Calculations on AlAuHf [F-43m] (biaxially strained by +0.5% in the (001) plane) with DD-r2SCANH yield a calculated E_g (direct) of 1.135 eV.
With HSE06, we obtain for Sr4PbTeSe4 [I4/m] a calculated E_g (direct) of 2.348 eV.